Relaxed structures from a DFT study of these cases:
- an O vacancy with added H near the interface of SiO2 on the polar faces of GaN
- an O vacancy near the interface of SiO2 on the polar faces of GaN

They can include metastable forms and reference structures, such as a clean host or a free molecule. Learned potentials proposed many of the starting structures, and made any amorphous part.

A periodic cell (Ga79H7N75O72Si33, charge +1), relaxed in r2SCAN:
266
Lattice="11.4786 0 0 -0.4415 11.4701 0 0.483 -0.349 25.1699" pbc="T T T"
N 2.316 8.874 0.434
N 8.478 7.226 0.511
N 4.614 11.143 0.594
N 9.402 4.207 0.698
N 6.269 4.91 0.739
N 3.242 5.761 0.714
N 0.135 6.504 0.719
N 5.431 8.043 0.68
N 1.909 0.489 0.847
N 1.031 3.496 0.847
N 10.729 9.591 0.825
N 7.743 10.383 0.84
N 10.336 1.212 0.902
N 7.22 1.952 0.889
N 4.134 2.751 0.962
Ga 10.273 7.762 1.249
Ga 4.092 9.378 1.205
Ga 3.741 0.911 1.339
Ga 8.035 5.457 1.262
Ga 1.898 7.088 1.258
Ga 7.219 8.577 1.318
Ga 1.048 10.118 1.317
Ga 6.779 0.141 1.374
Ga 9 2.456 1.429
Ga 2.785 4.024 1.429
Ga 11.141 4.764 1.36
Ga 5.02 6.233 1.36
Ga 0.584 1.731 1.495
Ga 5.905 3.214 1.515
Ga 9.476 10.916 1.49
N 1.924 7.078 3.242
N 10.277 7.807 3.243
N 4.119 9.347 3.212
N 6.782 0.15 3.339
N 3.706 0.919 3.327
N 11.172 4.752 3.322
N 8.088 5.523 3.254
N 5.016 6.287 3.305
N 7.219 8.566 3.275
N 1.047 10.101 3.281
N 0.609 1.708 3.419
N 8.982 2.464 3.385
N 5.901 3.22 3.431
N 2.794 4.009 3.365
N 9.446 10.875 3.416
Ga 3.244 5.806 3.93
Ga 0.148 6.555 3.892
Ga 8.535 7.289 3.928
Ga 5.443 8.081 3.908
Ga 2.378 8.846 3.917
Ga 10.768 9.57 3.942
Ga 4.575 11.108 3.944
Ga 1.939 0.408 3.955
Ga 10.316 1.198 4.019
Ga 7.224 1.928 4.001
Ga 4.116 2.711 3.982
Ga 1.027 3.504 3.989
Ga 9.401 4.266 3.958
Ga 6.345 5.028 3.968
Ga 7.666 10.344 3.962
N 1.929 0.413 5.919
N 7.22 1.942 5.943
N 4.122 2.728 5.936
N 1.033 3.494 5.929
N 9.404 4.266 5.916
N 6.343 5.033 5.921
N 3.265 5.804 5.881
N 0.164 6.557 5.871
N 8.542 7.303 5.899
N 5.465 8.081 5.888
N 2.388 8.859 5.886
N 10.782 9.589 5.904
N 7.678 10.35 5.924
N 4.588 11.117 5.916
N 10.323 1.19 5.974
Ga 3.696 0.927 6.52
Ga 8.982 2.474 6.546
Ga 5.905 3.244 6.537
Ga 2.798 4.033 6.518
Ga 11.178 4.77 6.509
Ga 1.942 7.072 6.494
Ga 10.306 7.82 6.526
Ga 9.451 10.85 6.549
Ga 6.801 0.155 6.555
Ga 0.625 1.703 6.555
Ga 8.092 5.535 6.584
Ga 5.023 6.304 6.551
Ga 7.228 8.576 6.56
Ga 4.151 9.338 6.555
Ga 1.054 10.106 6.554
N 1.969 7.085 8.435
N 6.821 0.162 8.516
N 3.7 0.941 8.475
N 0.646 1.708 8.54
N 8.978 2.462 8.49
N 5.905 3.252 8.491
N 2.783 4.061 8.46
N 11.173 4.762 8.457
N 5.037 6.303 8.522
N 10.304 7.83 8.488
N 7.246 8.584 8.533
N 4.173 9.34 8.541
N 1.064 10.117 8.55
N 9.48 10.842 8.514
N 8.083 5.529 8.559
Ga 4.105 2.771 9.021
Ga 0.199 6.559 8.996
Ga 1.975 0.425 9.149
Ga 10.312 1.185 9.059
Ga 7.211 1.965 9.134
Ga 1.039 3.539 9.102
Ga 9.418 4.236 9.13
Ga 2.389 8.829 9.135
Ga 4.599 11.164 9.086
Ga 6.309 5.013 9.218
Ga 3.264 5.818 9.158
Ga 8.557 7.309 9.189
Ga 5.512 8.052 9.189
Ga 10.789 9.569 9.196
Ga 7.717 10.363 9.18
N 4.04 2.815 10.904
N 0.268 6.556 10.87
N 10.338 1.182 10.986
N 4.583 11.199 11.049
N 7.177 1.968 11.095
N 0.99 3.542 11.118
N 9.408 4.199 11.08
N 3.272 5.835 11.089
N 2.442 8.859 11.128
N 7.788 10.389 11.133
N 6.254 4.989 11.236
N 8.559 7.291 11.176
N 5.539 8.076 11.219
N 10.859 9.501 11.243
N 1.999 0.457 11.261
Ga 0.589 1.726 11.44
Ga 4.223 9.396 11.456
Ga 11.145 4.878 11.594
Ga 6.839 0.173 11.724
Ga 3.822 1.099 11.686
Ga 8.976 2.412 11.712
Ga 5.772 3.152 11.69
Ga 8.06 5.465 11.744
Ga 10.39 7.615 11.666
Ga 2.794 4.064 11.754
Ga 1.932 7.04 11.785
Ga 1.15 10.093 11.805
Ga 9.574 10.884 11.761
Ga 4.961 6.306 11.95
Ga 7.317 8.635 11.896
O 10.657 6.011 13.075
O 4.858 2.015 13.153
H 2.763 3.981 13.276
H 1.669 7.069 13.291
O 10.722 -0.127 13.429
O 8.868 1.795 13.413
O 6.006 11.097 13.389
O 8.175 5.29 13.531
O 7.419 8.895 13.705
O 4.771 6.381 13.779
O 1.586 10.086 13.8
Si 9.598 5.522 14.231
H 0.761 10.45 14.183
Si 9.672 0.75 14.346
Si 6.903 10.253 14.439
Si 4.859 2.333 14.77
O 6.036 3.458 14.909
O 10.069 4.142 14.909
O 3.166 8.108 14.913
O 8.17 11.148 14.967
Si 3.914 6.649 15.118
Si 2.602 9.586 15.195
O 3.438 2.916 15.263
O 2.76 5.494 15.296
O 9.612 6.741 15.296
O 10.526 1.583 15.454
O 5.094 0.963 15.588
O 0.92 3.464 15.638
O 5.833 10.027 15.659
Si 10.835 3.119 15.9
Si 2.424 4.015 15.893
O 7.351 5.722 16.023
Si 4.472 10.862 15.975
Si 6.738 4.202 16.179
O 1.443 9.615 16.299
Si 8.487 6.844 16.443
O 4.758 6.739 16.534
O 7.849 3.178 16.734
O 8.134 8.422 16.659
O 10.422 9.832 16.836
O 5.559 4.373 17.281
O 10.31 3.282 17.442
O 2.574 4.084 17.475
Si 0.403 9.588 17.539
Si 8.943 9.575 17.486
O 4.108 10.728 17.54
O 7.986 10.861 17.689
Si 5.236 5.866 17.851
O 9.089 6.382 17.87
Si 8.796 3.112 18.058
O 0.502 8.155 18.292
O 0.808 10.801 18.542
O 6.577 6.338 18.678
O 8.573 1.72 18.828
Si 2.691 4.823 18.893
O 4.02 5.761 18.901
Si 7.938 0.243 18.995
O 9.355 9.151 19.002
Si 4.805 -0.206 19.055
O 6.344 0.265 19.125
O 8.333 4.275 19.099
Si 8.113 5.885 19.07
O 1.409 5.774 19.153
O 3.91 1.125 19.283
Si 0.963 7.267 19.581
O 2.816 3.613 19.932
O 3.981 10.026 20.044
Si 1.118 -0.172 20.097
O 2.254 7.988 20.23
Si 3.067 2.07 20.309
O 8.058 10.99 20.337
O 1.595 1.353 20.351
Si 9.37 10.055 20.362
O 8.581 6.55 20.457
O 10.612 11.08 20.503
O 11.205 7.107 20.632
Si 2.823 9.326 20.947
O 1.595 10.377 21.044
Si 9.745 7.317 21.29
O 9.431 8.897 21.467
O 3.947 2.198 21.656
O 5.356 0.055 22.317
O 3.231 8.906 22.463
Si 4.841 1.494 22.792
O 9.664 6.734 22.821
O 5.742 8.976 23.39
O 6.063 2.254 23.549
O 4.934 4.481 23.5
O 11.086 4.594 23.535
O 1.108 7.67 23.524
O 9.793 2.236 23.618
O 8.383 4.424 23.631
O 2.344 5.067 23.555
O 1.141 1.206 23.725
O 6.989 6.574 23.651
O 7.811 -0.236 23.791
O 4.297 6.926 23.799
O 8.34 8.644 23.835
Si 2.289 8.711 23.787
Ga 5.622 10.719 23.759
O 9.935 10.661 23.813
O 3.719 1.055 23.948
Ga 0.774 5.911 23.925
Si 8.543 7.057 23.943
O 1.666 10.22 23.869
Si 9.811 3.777 24.041
Ga 6.621 4.019 23.954
Ga 10.876 0.903 24.094
Si 3.795 5.4 24.084
Si 5.754 7.579 24.077
Si 8.468 10.181 24.236
Si 2.332 0.299 24.256
H 7.679 1.572 25.032
H 1.521 3.094 24.992
H 11.157 9.361 24.978
H 4.695 2.426 25.116

A periodic cell (Ga79H7N75O72Si33, charge +1), relaxed in r2SCAN:
266
Lattice="11.4786 0 0 -0.4415 11.4701 0 0.483 -0.349 25.1699" pbc="T T T"
N 2.3 8.873 0.429
N 8.464 7.226 0.503
N 4.598 11.14 0.595
N 9.385 4.205 0.7
N 6.254 4.906 0.741
N 3.227 5.759 0.711
N 0.12 6.501 0.717
N 5.417 8.039 0.677
N 1.89 0.483 0.849
N 1.014 3.491 0.848
N 10.712 9.587 0.824
N 7.726 10.379 0.836
N 10.318 1.211 0.905
N 7.202 1.949 0.894
N 4.117 2.748 0.966
Ga 10.257 7.758 1.246
Ga 4.076 9.373 1.202
Ga 3.723 0.907 1.339
Ga 8.02 5.457 1.26
Ga 1.883 7.086 1.255
Ga 7.204 8.573 1.315
Ga 1.03 10.113 1.317
Ga 6.763 0.136 1.376
Ga 8.982 2.453 1.433
Ga 2.768 4.021 1.429
Ga 11.126 4.76 1.359
Ga 5.004 6.23 1.36
Ga 0.567 1.727 1.498
Ga 5.888 3.212 1.52
Ga 9.457 10.912 1.489
N 1.904 7.07 3.241
N 10.257 7.799 3.241
N 4.099 9.34 3.21
N 6.763 0.142 3.343
N 3.687 0.912 3.327
N 11.153 4.745 3.322
N 8.068 5.518 3.255
N 4.996 6.279 3.305
N 7.2 8.559 3.275
N 1.027 10.093 3.281
N 0.59 1.7 3.422
N 8.961 2.457 3.39
N 5.881 3.213 3.437
N 2.774 4 3.366
N 9.424 10.868 3.417
Ga 3.225 5.797 3.931
Ga 0.127 6.547 3.891
Ga 8.515 7.282 3.93
Ga 5.423 8.073 3.908
Ga 2.357 8.837 3.916
Ga 10.747 9.562 3.939
Ga 4.554 11.1 3.946
Ga 1.92 0.4 3.956
Ga 10.296 1.19 4.021
Ga 7.202 1.92 4.006
Ga 4.094 2.702 3.986
Ga 1.008 3.497 3.991
Ga 9.381 4.26 3.958
Ga 6.325 5.021 3.971
Ga 7.645 10.336 3.967
N 1.908 0.403 5.92
N 4.096 2.713 5.943
N 1.01 3.483 5.932
N 9.38 4.256 5.917
N 6.319 5.023 5.926
N 3.244 5.788 5.881
N 0.137 6.545 5.87
N 8.519 7.293 5.904
N 5.441 8.07 5.888
N 2.364 8.846 5.883
N 10.756 9.577 5.899
N 7.654 10.34 5.935
N 4.564 11.107 5.919
N 10.301 1.177 5.977
N 7.194 1.931 5.952
Ga 3.672 0.912 6.532
Ga 8.96 2.464 6.542
Ga 5.877 3.235 6.54
Ga 2.774 4.019 6.527
Ga 11.155 4.758 6.512
Ga 1.917 7.056 6.488
Ga 10.284 7.812 6.531
Ga 6.772 0.143 6.562
Ga 0.604 1.691 6.559
Ga 8.069 5.525 6.586
Ga 4.997 6.294 6.556
Ga 7.201 8.562 6.563
Ga 4.126 9.327 6.554
Ga 1.028 10.096 6.551
Ga 9.432 10.837 6.553
N 1.94 7.058 8.422
N 6.789 0.147 8.535
N 3.674 0.918 8.494
N 0.621 1.692 8.539
N 8.954 2.452 8.486
N 5.872 3.243 8.498
N 2.757 4.039 8.472
N 11.146 4.743 8.461
N 5.007 6.293 8.53
N 10.28 7.821 8.495
N 7.213 8.566 8.543
N 4.142 9.327 8.536
N 1.033 10.105 8.531
N 9.461 10.824 8.524
N 8.057 5.516 8.564
Ga 4.075 2.748 9.038
Ga 0.172 6.542 8.994
Ga 10.288 1.175 9.056
Ga 7.189 1.964 9.118
Ga 1.011 3.518 9.113
Ga 9.393 4.223 9.135
Ga 2.348 8.809 9.118
Ga 4.564 11.134 9.104
Ga 1.94 0.399 9.167
Ga 6.28 5.005 9.221
Ga 3.234 5.801 9.165
Ga 8.534 7.295 9.19
Ga 5.469 8.045 9.202
Ga 10.783 9.555 9.222
Ga 7.699 10.342 9.163
N 4.013 2.781 10.929
N 0.233 6.533 10.866
N 10.299 1.174 10.979
N 7.156 1.964 11.085
N 0.958 3.518 11.134
N 9.378 4.185 11.088
N 3.241 5.808 11.1
N 2.371 8.82 11.058
N 7.76 10.369 11.133
N 4.56 11.156 11.106
N 1.961 0.434 11.243
N 6.227 4.976 11.241
N 8.532 7.281 11.18
N 5.483 8.072 11.24
N 10.856 9.491 11.279
Ga 0.556 1.694 11.459
Ga 4.106 9.352 11.505
Ga 6.828 0.156 11.599
Ga 11.117 4.864 11.596
Ga 3.764 1.061 11.698
Ga 8.955 2.4 11.726
Ga 5.745 3.142 11.685
Ga 8.033 5.453 11.749
Ga 10.374 7.611 11.675
Ga 2.76 4.043 11.767
Ga 1.897 7.035 11.771
Ga 9.568 10.872 11.756
Ga 7.273 8.609 11.861
Ga 4.926 6.287 11.967
Ga 1.173 10.079 11.951
O 10.632 6.015 13.069
O 4.896 2.002 13.183
H 2.754 3.947 13.29
H 1.66 7.087 13.285
O 10.704 -0.075 13.393
O 8.827 1.808 13.444
O 6.164 11.267 13.449
O 8.151 5.301 13.54
O 2.157 10.132 13.551
O 7.355 8.957 13.668
O 4.784 6.369 13.797
H 6.109 0.503 13.906
Si 9.577 5.538 14.232
Si 9.699 0.783 14.346
Si 6.993 10.238 14.549
Si 4.839 2.374 14.797
O 6.012 3.495 14.946
O 10.056 4.167 14.919
O 3.21 8.111 14.975
Si 2.62 9.628 15.044
O 8.24 11.148 15.021
Si 3.931 6.664 15.141
O 3.416 2.897 15.304
O 2.786 5.494 15.314
O 9.594 6.77 15.283
O 10.541 1.621 15.45
O 5.165 0.949 15.51
O 0.916 3.513 15.656
O 5.839 10.074 15.661
Si 10.836 3.154 15.908
Si 2.423 4.035 15.921
O 7.358 5.738 16.043
Si 4.422 10.852 15.989
O 1.408 9.652 16.123
Si 6.743 4.221 16.212
Si 8.485 6.876 16.444
O 4.793 6.728 16.551
O 8.133 8.465 16.626
O 7.857 3.186 16.738
O 10.425 9.868 16.846
O 5.588 4.378 17.338
Si 0.458 9.624 17.429
O 10.317 3.31 17.45
O 2.596 4.085 17.5
Si 8.956 9.596 17.49
O 4.126 10.797 17.563
O 7.999 10.885 17.704
Si 5.251 5.88 17.882
O 9.093 6.434 17.872
Si 8.806 3.136 18.066
O 0.55 8.198 18.222
O 0.896 10.819 18.455
O 6.589 6.372 18.701
O 8.593 1.748 18.844
Si 2.696 4.85 18.908
O 4.03 5.781 18.926
Si 7.963 0.269 19.014
O 9.319 9.126 19
Si 4.831 -0.161 19.082
O 8.346 4.312 19.092
O 1.415 5.811 19.123
Si 8.127 5.922 19.077
O 6.372 0.298 19.154
O 3.95 1.179 19.307
Si 0.978 7.316 19.528
Si 1.153 -0.161 20.007
O 2.81 3.652 19.964
O 4.006 10.058 20.053
O 2.27 8.022 20.193
O 1.598 1.372 20.286
Si 3.062 2.102 20.314
Si 9.392 10.06 20.337
O 8.09 11.011 20.349
O 10.642 11.078 20.384
O 8.601 6.578 20.464
O 11.22 7.156 20.585
Si 2.83 9.352 20.93
O 1.607 10.408 21
Si 9.774 7.347 21.283
O 9.474 8.93 21.47
O 3.905 2.209 21.687
O 5.342 0.067 22.318
O 3.213 8.92 22.451
Si 4.819 1.5 22.803
O 9.678 6.754 22.814
O 5.727 8.979 23.39
O 4.926 4.49 23.495
O 11.073 4.593 23.537
O 1.098 7.666 23.515
O 9.775 2.238 23.619
O 6.043 2.258 23.56
O 8.371 4.432 23.63
O 2.331 5.066 23.553
O 6.982 6.58 23.641
O 1.126 1.211 23.73
O 7.795 -0.233 23.791
O 4.283 6.929 23.795
O 8.33 8.647 23.822
Si 2.274 8.714 23.776
Ga 5.607 10.722 23.757
O 9.921 10.666 23.815
Ga 0.762 5.91 23.924
Si 8.54 7.06 23.929
O 1.643 10.22 23.862
O 3.706 1.045 23.962
Si 9.797 3.778 24.043
Ga 6.609 4.023 23.957
Ga 10.861 0.907 24.098
Si 3.783 5.402 24.081
Si 5.744 7.579 24.072
Si 8.453 10.183 24.232
Si 2.313 0.296 24.259
H 7.66 1.569 25.037
H 1.504 3.087 24.994
H 11.141 9.359 24.977
H 4.684 2.424 25.121

A periodic cell (Ga79H7N75O72Si33, charge +1), relaxed in r2SCAN:
266
Lattice="11.4786 0 0 -0.4415 11.4701 0 0.483 -0.349 25.1699" pbc="T T T"
N 2.305 8.869 0.435
N 8.472 7.223 0.507
N 4.606 11.136 0.599
N 9.391 4.202 0.702
N 6.26 4.904 0.742
N 3.232 5.755 0.718
N 0.126 6.498 0.724
N 5.424 8.036 0.682
N 1.9 0.484 0.847
N 10.72 9.587 0.827
N 7.734 10.376 0.837
N 10.326 1.208 0.907
N 7.21 1.946 0.895
N 1.021 3.49 0.852
N 4.124 2.745 0.966
Ga 4.083 9.37 1.21
Ga 3.732 0.905 1.348
Ga 8.026 5.454 1.266
Ga 1.889 7.082 1.265
Ga 10.264 7.758 1.253
Ga 7.212 8.571 1.321
Ga 1.038 10.114 1.324
Ga 6.772 0.134 1.382
Ga 8.989 2.451 1.438
Ga 2.775 4.018 1.437
Ga 11.132 4.758 1.367
Ga 5.01 6.226 1.367
Ga 0.575 1.725 1.503
Ga 5.895 3.209 1.523
Ga 9.464 10.911 1.495
N 1.911 7.07 3.247
N 10.264 7.801 3.245
N 4.106 9.34 3.214
N 6.77 0.142 3.345
N 3.694 0.913 3.331
N 11.16 4.745 3.326
N 8.075 5.518 3.259
N 5.003 6.279 3.31
N 7.206 8.56 3.277
N 1.034 10.095 3.284
N 0.596 1.701 3.425
N 8.968 2.458 3.392
N 5.888 3.213 3.439
N 2.781 4 3.371
N 9.431 10.869 3.419
Ga 3.232 5.797 3.939
Ga 0.133 6.548 3.899
Ga 8.521 7.284 3.936
Ga 5.43 8.074 3.914
Ga 2.364 8.839 3.923
Ga 10.754 9.564 3.947
Ga 1.927 0.402 3.963
Ga 10.302 1.19 4.028
Ga 7.209 1.921 4.011
Ga 4.103 2.703 3.994
Ga 1.014 3.497 3.998
Ga 9.387 4.26 3.964
Ga 6.332 5.021 3.978
Ga 7.652 10.337 3.973
Ga 4.561 11.101 3.953
N 1.915 0.407 5.923
N 4.105 2.717 5.948
N 1.018 3.486 5.936
N 9.388 4.259 5.92
N 6.325 5.025 5.933
N 3.25 5.791 5.888
N 0.143 6.549 5.875
N 8.525 7.299 5.906
N 5.449 8.075 5.891
N 2.37 8.85 5.888
N 10.763 9.582 5.905
N 7.66 10.343 5.934
N 4.569 11.111 5.921
N 10.306 1.181 5.981
N 7.2 1.934 5.953
Ga 3.679 0.916 6.539
Ga 8.964 2.466 6.549
Ga 2.781 4.022 6.535
Ga 11.163 4.761 6.518
Ga 1.924 7.061 6.496
Ga 10.289 7.816 6.537
Ga 6.779 0.146 6.567
Ga 0.61 1.694 6.564
Ga 5.885 3.236 6.551
Ga 8.078 5.531 6.588
Ga 5.004 6.3 6.56
Ga 7.207 8.569 6.573
Ga 4.133 9.331 6.562
Ga 1.035 10.1 6.559
Ga 9.435 10.84 6.562
N 1.947 7.066 8.429
N 6.795 0.151 8.529
N 3.679 0.927 8.496
N 0.627 1.697 8.54
N 8.955 2.457 8.491
N 5.881 3.245 8.511
N 2.764 4.043 8.481
N 11.155 4.748 8.465
N 5.013 6.303 8.531
N 10.286 7.827 8.499
N 7.219 8.578 8.549
N 4.15 9.334 8.539
N 1.04 10.111 8.538
N 9.46 10.829 8.528
N 8.067 5.528 8.562
Ga 4.08 2.751 9.048
Ga 0.179 6.549 8.999
Ga 10.293 1.18 9.058
Ga 7.195 1.95 9.134
Ga 1.016 3.519 9.12
Ga 9.398 4.229 9.135
Ga 2.359 8.818 9.128
Ga 4.575 11.145 9.115
Ga 1.947 0.407 9.175
Ga 6.293 5.018 9.209
Ga 3.241 5.807 9.168
Ga 8.538 7.309 9.197
Ga 5.478 8.055 9.212
Ga 10.785 9.566 9.223
Ga 7.695 10.357 9.194
N 4.024 2.784 10.948
N 0.24 6.542 10.871
N 10.3 1.183 10.975
N 7.157 1.951 11.104
N 0.966 3.519 11.141
N 9.383 4.195 11.083
N 3.248 5.813 11.102
N 2.388 8.83 11.072
N 7.756 10.388 11.149
N 4.556 11.171 11.086
N 1.963 0.444 11.246
N 6.241 4.995 11.229
N 8.538 7.294 11.186
N 5.494 8.079 11.248
N 10.858 9.502 11.276
Ga 0.551 1.694 11.473
Ga 4.132 9.376 11.509
Ga 5.772 3.159 11.617
Ga 11.124 4.867 11.595
Ga 6.802 0.159 11.747
Ga 3.77 1.052 11.719
Ga 8.957 2.407 11.721
Ga 8.046 5.468 11.745
Ga 10.378 7.625 11.666
Ga 2.766 4.049 11.771
Ga 1.906 7.044 11.771
Ga 9.559 10.881 11.757
Ga 7.283 8.632 11.898
Ga 1.17 10.088 11.932
Ga 4.936 6.299 11.956
O 10.649 6 13.077
O 4.788 1.91 13.224
H 2.751 3.968 13.297
H 1.666 7.081 13.285
O 10.718 -0.044 13.38
O 8.858 1.859 13.447
O 8.157 5.303 13.537
O 6.029 11.21 13.471
O 2.107 10.139 13.567
O 7.381 8.931 13.706
O 4.782 6.321 13.795
Si 9.585 5.533 14.229
Si 9.69 0.792 14.334
Si 6.939 10.301 14.449
Si 4.821 2.425 14.737
O 6.036 3.48 14.899
O 10.039 4.165 14.939
O 3.237 8.11 14.941
Si 2.594 9.598 15.013
O 8.221 11.164 14.974
Si 3.934 6.652 15.127
O 3.431 2.938 15.329
O 2.759 5.516 15.327
O 9.607 6.763 15.284
O 10.535 1.609 15.462
O 0.904 3.507 15.646
O 5.898 10.081 15.708
O 5.076 1.072 15.822
Si 10.823 3.141 15.908
Si 2.395 4.057 15.92
O 7.359 5.733 16.03
Si 4.446 10.703 15.997
O 1.444 9.623 16.148
Si 6.755 4.22 16.177
Si 8.497 6.862 16.44
O 4.789 6.726 16.541
H 4.859 1.393 16.718
O 7.841 3.172 16.734
O 8.139 8.437 16.655
O 10.445 9.828 16.827
O 5.57 4.36 17.28
Si 0.466 9.586 17.435
O 10.308 3.298 17.454
O 2.569 4.074 17.499
Si 8.974 9.577 17.476
O 4.114 10.731 17.567
O 8.035 10.88 17.687
Si 5.249 5.859 17.859
O 9.098 6.391 17.865
Si 8.797 3.123 18.062
O 0.562 8.159 18.223
O 0.898 10.782 18.463
O 6.586 6.337 18.683
O 8.571 1.735 18.837
Si 2.697 4.829 18.909
O 4.032 5.755 18.906
Si 7.977 0.243 18.996
O 9.349 9.124 18.991
Si 4.84 -0.221 19.093
O 6.378 0.245 19.11
O 8.332 4.287 19.097
Si 8.126 5.899 19.071
O 1.416 5.778 19.151
O 3.975 1.149 19.25
Si 0.977 7.287 19.54
O 2.839 3.616 19.944
Si 1.158 -0.192 20.012
O 4.008 10.023 20.073
O 2.274 7.99 20.202
O 1.634 1.335 20.272
Si 3.094 2.068 20.291
Si 9.4 10.048 20.334
O 8.092 10.992 20.337
O 10.646 11.073 20.395
O 8.595 6.567 20.453
O 11.214 7.139 20.588
Si 2.825 9.315 20.95
O 1.604 10.373 21.006
Si 9.766 7.332 21.282
O 9.47 8.916 21.464
O 3.955 2.171 21.645
O 5.353 0.043 22.326
O 3.217 8.891 22.463
Si 4.842 1.484 22.799
O 9.671 6.742 22.81
O 5.734 8.969 23.392
O 6.064 2.249 23.546
O 4.924 4.468 23.506
O 11.077 4.594 23.538
O 1.095 7.667 23.526
O 9.787 2.235 23.618
O 8.377 4.423 23.631
O 2.337 5.066 23.555
O 6.988 6.572 23.647
O 1.133 1.204 23.725
O 7.805 -0.241 23.789
O 4.295 6.916 23.799
O 8.34 8.642 23.823
Si 2.277 8.707 23.794
Ga 5.618 10.709 23.773
O 9.93 10.662 23.813
O 3.711 1.057 23.947
Ga 0.767 5.907 23.935
Si 8.545 7.055 23.935
O 1.665 10.221 23.86
Si 9.803 3.775 24.046
Ga 6.615 4.016 23.961
Ga 10.869 0.904 24.103
Si 3.788 5.393 24.09
Si 5.751 7.571 24.08
Si 8.464 10.178 24.234
Si 2.325 0.297 24.258
H 7.668 1.566 25.038
H 1.511 3.087 24.998
H 11.147 9.357 24.98
H 4.682 2.422 25.12
